First-principles data

| Crystal | Case | Theory | out-of-plane distance between the interfacial atomic planes of layers 1 and 2 from the bottom [angstrom] | out-of-plane distance between the interfacial atomic planes of layers 2 and 3 from the bottom [angstrom] | out-of-plane distance between the interfacial atomic planes of layers 3 and 4 from the bottom [angstrom] | out-of-plane distance between the interfacial atomic planes of layers 4 and 5 from the bottom [angstrom] | out-of-plane distance between the interfacial atomic planes of layers 5 and 6 from the bottom [angstrom] |
|---|---|---|---|---|---|---|---|
| WS$_{2}$ 6-layer with stacking sequence AbA/BcB/CaC/BcB/AbA/BcB | sites labeled bottom to top, uppercase for anions and lowercase for cations | r2SCAN+rVV10 | 3.131 | 3.120 | 3.118 | 3.120 | 3.131 |